| Crystal | Space group | Case | Theory | Remark | Result |
|---|---|---|---|---|---|
| cubic Al | Fm-3m | in biaxial tension in (110), equal strains in the plane, free along its normal | r2SCAN meta-GGA | - | mean in-plane true stress (at 0.8% biaxial strain) 1.28 GPa; mean in-plane true stress (at 2% biaxial strain) 3.01 GPa; mean in-plane true stress (at 4% biaxial strain) 5.57 GPa; mean in-plane true stress (at 6% biaxial strain) 7.69 GPa; mean in-plane true stress (at 8% biaxial strain) 9.38 GPa; mean in-plane true stress (at 10% biaxial strain) 10.7 GPa |
| gaseous AlMe2(dmp) | - | name: (3-dimethylaminopropyl)dimethylaluminium | ωB97M-V//ωB97X-D3(BJ) | - | change in the cation's energy on relaxing from the neutral's geometry -1.01 eV |
| HN(CH3)2 adsorbed on Mo/N-terminated β-Mo2N(001) | - | - | rev-vdW-DF2 | - | shortest bond from adsorbate N to surface Mo 2.30 Å; C-N bond length within the adsorbate 1.48 Å |
| In-Ga-Zn oxide (amorphous, 2:1:2 metal atomic ratio) | - | 10 O atoms (those within 4 Å of the defect) at an O vacancy (charge +2; the missing O was bonded to 1 Ga and 3 Zn; nearest metals Ga at 2.1 Å, Zn at 2.2 Å, Zn at 2.3 Å, Zn at 2.7 Å and Zn at 3.2 Å) | r2SCAN meta-GGA | not checked against measurements; a learned potential made the glass; includes a lasting rearrangement of the glass; without the cell's charged background, about 0.2 eV higher per unit of positive charge | mean initial-state O 1s binding-energy shift (relative to the same atoms without the defect) 0.35 eV |
| SiHI3 on the Si/Ti-terminated C54 TiSi2(131) surface (a < b < c setting) | - | - | r²SCAN+rVV10//rev-vdW-DF2 | the same calculation in rev-vdW-DF2 missed its lab check on binding energies; an adsorbate has partly split; some starts fell apart, so it may be short-lived | harmonic free energy of adsorption at 10 Pa (200 °C) -1.21 eV; harmonic free energy of adsorption at 10 Pa (300 °C) -0.96 eV; harmonic free energy of adsorption at 10 Pa (400 °C) -0.70 eV |
| tetragonal (P42/nmc) ZrO2 with Gd on 3.12% of the cation sites and Nb on 3.12% of the cation sites | - | stress-free, one quasi-random Zr30GdNbO64 cell | GGA-PBEsol | the same calculation in r2SCAN+rVV10 missed its lab check | mean static permittivity (at fixed strain) 51.6; lowest principal static permittivity (at fixed strain) 20.4; middle principal static permittivity (at fixed strain) 63.9; highest principal static permittivity (at fixed strain) 70.3 |
| a-Al2O3 (7.2 OH/nm²) | - | reaction MoCl5 → MoCl4* + Cl* at a full inhibitor layer of butylsilane (bound by SiH3(nBu) + H* → SiC4H11* + H2; 2.7 per nm²), less one molecule per cell,, 1.11 nm² cell, gas at 10 Pa | transition-state theory on r²SCAN+rVV10 | not checked against measurements; from a constrained structure, not a true saddle; in the adsorbed product the ligand only bridges to the surface; one patch of a glass that a learned potential made; the constraint may raise the top; the product can fall back, so it assumes a further step that takes 1 s; the slab has a lower form; with estimated vibrations | log10 of the net rate per site in s⁻¹, ignoring competing reactions (250 °C) -4.3; log10 of the net rate per site in s⁻¹, ignoring competing reactions (400 °C) -6.4; log10 of the net rate per site in s⁻¹, ignoring competing reactions (550 °C) -7.8 |
| VSi2 | P6222 | interstitial N | LAK + defect scattering theory | not checked against measurements; only the initial slope, as a whole at.% may add far less | residual resistivity in the dilute limit (averaged over directions) 58.5 μΩ cm per at.% |
| HfZrO4 | Pc | interstitial O next to interstitial O, polar orthorhombic phase, Hf and Zr in alternate (001) planes, charge +1, spin 1/2, about C1 symmetry, nucleus: Hf with 8 O at 2.05 to 2.36 Å, 2.19 Å from the atom with the most spin | HSE06 hybrid DFT | this charge is never the stable one | net spin on the atom (in its Voronoi cell) -0.009 electrons; net p spin on the atom (in its PAW sphere) -0.001 electrons; net d spin on the atom (in its PAW sphere) -0.008 electrons |
| P in place of one Si atom 3.3 Å below the Ni/Si-terminated NiSi(010) surface | - | axes b < a < c | RPBE on rescaled rev-vdW-DF2 geometries | the same calculation in rev-vdW-DF2 missed its lab check on pure metals | substitution energy (P taken from gaseous PH3 minus 3/2 H2, Si returned to solid Si) 0.33 eV; segregation energy (from the like site 5.0 Å deep, negative if this site is favored) 0.03 eV |
| a-HfO2 (6.7 OH/nm²) | - | reaction O-H* + SiMe(NMe2)3 → O-SiMe(NMe2)2* + HNMe2 (SiMe(NMe2)3 = tris(dimethylamino)(methyl)silane), 1.19 nm² cell | ωB97M-V//r²SCAN+rVV10 | r2SCAN+rVV10 missed its lab check on barriers; one patch of a glass that a learned potential made | activation barrier (from the adsorbed state) 1.03 eV; transition-state energy (relative to the separated reactants) -0.21 eV |
| cubic Mo | Im-3m | [0-11]-oriented step edge, as found on vicinal surfaces inclined toward (100), on the (211) face, unreconstructed, one layer high, from the vicinal (833) surface with terraces 9.9 Å wide | LDA on rescaled PBEsol geometries | such dipoles came out smaller than the few measured ones | step dipole moment per period (positive if it lowers the work function) 0.141 D |
| a-GaZnO (Ga:Zn = 1:5) | - | O atom (bonded to 1 Ga and 2 Zn; 3.39 Å from the defect) at interstitial H (charge -1; as H on metal; nearest metals Ga at 1.6 Å, Zn at 2.0 Å, Zn at 2.8 Å, Zn at 2.9 Å and Zn at 3.1 Å) | r2SCAN meta-GGA | not checked against measurements; a learned potential made the glass; usually not the lowest form at this charge; includes a lasting rearrangement of the glass; without the cell's charged background, about 0.2 eV higher per unit of positive charge; with the core hole its sign may differ | initial-state O 1s binding-energy shift (relative to its element's mean in the defect-free film) -0.33 eV; initial-state O 1s binding-energy shift (relative to the same atom without the defect) -0.06 eV |
| Cu2O(100) with 5.6 bridging OH per nm² (a model of copper's native oxide) | - | reaction Ru(EtCp)(dmpd) → C14H19Ru* + H* (by C-H scission; Ru(EtCp)(dmpd) = (2,4-dimethylpentadienyl)(ethylcyclopentadienyl)ruthenium), 1.43 nm² cell | rev-vdW-DF2//r²SCAN+rVV10 | r2SCAN+rVV10 missed its lab check on barriers | transition-state energy (relative to the separated reactants) 0.62 eV |
| amorphous InGaZnO4 quenched at 3 K/ps | - | Ga atom (neighbours O at 1.87, 1.89, 1.93 and 2.01 Å; H at 1.71 Å; nearest metal Zn at 2.75 Å; 1.71 Å from the defect) at an O vacancy holding one H (charge +1; as H on metal; the missing O was bonded to 1 In, 1 Ga and 2 Zn; nearest metals Zn at 1.7 Å, Zn at 1.8 Å, Ga at 2.1 Å, In at 3.0 Å and Zn at 3.2 Å) | HSE06 on r²SCAN geometries | such values missed their lab check; a learned potential made the glass; includes a lasting rearrangement of the glass | quadrupole coupling C_Q of ⁷¹Ga 18.0 MHz; field-gradient asymmetry η 0.29 |
| gas-phase DEA reaction e⁻ + GeCl → Ge⁻ + Cl | - | - | CCSD(T)//ωB97X-D3(BJ) | not checked against measurements | thermochemical threshold energy at 0 K 2.70 eV |
| unsupported (112) nanosheet comprising 8 cationic layers of t-ZrO2 (P42/nmc) | - | indexed on a 3.6 × 3.6 × 5.2 Å cell, with 1 NH3 taken up on each face per 37 Å² cell | r²SCAN+rVV10 | not checked against measurements; it may have no barrier to the lower form; only metastable | surface energy (mean of both faces, relative to the crystal and free NH3 at 0 K) 1.2 J/m²; energy relative to the bulk monoclinic (P21/c) phase and free NH3 at 0 K 419.4 meV per cation; energy change from the bare film (per NH3 taken up, negative if favorable) -1.614 eV; energy above the lowest structure found for this film 20 meV per cation |
| Mn grain boundary diffusion along the Σ9 (221)[1-10] symmetric tilt boundary in fcc Cu | - | - | r2SCAN meta-GGA | this method missed its lab check; may depend on the cell's width | migration barrier of the Mn interstitial or interstitialcy (along [1-10]) 0.52 eV; migration barrier of the Mn interstitial or interstitialcy (along [11-4]) 0.89 eV |
| gas-phase dissociative ionization e⁻ + Co(OMe)2 → Co(OMe)⁺ + OCH3 + 2 e⁻ | - | - | B2GP-PLYP-D3(BJ)//ωB97X-D3(BJ) | not checked against measurements | thermochemical threshold energy at 0 K 11.56 eV |
| aqueous cleavage of the Ge-H bond of GeH(GeH3)2-H (a cluster model of germanium) by two HF | - | 3 further explicit waters, etchant at 1 mol/L, its parts already together, direct path with no adduct | ωB97M-V/C-PCM//B3LYP-D4 | this method missed its lab check; the change with temperature is unreliable; ωB97M-V's barriers for Ge and SiGe are far above those from measured etch rates | log10 of the Eyring rate per bond in s⁻¹ (80 °C, 1 mol/L of preassociated etchant) -11.3 |
| gas-phase reaction Al(CH2CHCH2)(N(CH3)2)2 → Al(N(CH3)2) + CH3N(CH3)CH2CHCH2 | - | - | ωB97M(2)//PBE0-D3(BJ) | the same calculation in ωB97M-V missed its lab check on main-group barriers; the saddle lies below the separated products | activation enthalpy at 298 K (one step) 173.5 kJ/mol |
| Si2H6 on the bare CoSi2(111) surface, terminated by a complete Si-Co-Si trilayer | - | coverage 0.91 per nm², intact | r²SCAN+rVV10 | at best metastable, as a reacted form is lower in r2SCAN+rVV10 | work function change on adsorption -0.04 eV |
| fluorinated cubic bixbyite In2O3(111), with 3.4 bridging F per nm², after replacing 0.6 O per nm² by 2 F each | - | reaction O(surface) + 2 HF(g) → 2 F(surface) + H2O(g), 1.78 nm² cell | rev-vdW-DF2//r²SCAN+rVV10 | not checked against measurements | mean reaction energy (from zero up to this coverage) -1.29 eV |
| bare (110)-oriented tungsten surface | - | ordered monolayer of the phosphonic acid C12H27O3P (R-PO(OH)2 → RPO3H* + ½ H2, R = dodecyl), 3.54 molecules per nm², 1 per cell | BEEF-vdW on rev-vdW-DF2 geometries | not checked against measurements | reaction energy per molecule (from the uncoated surface and the gas, negative if favourable) -3.06 eV; work function of the uncoated surface 5.05 eV |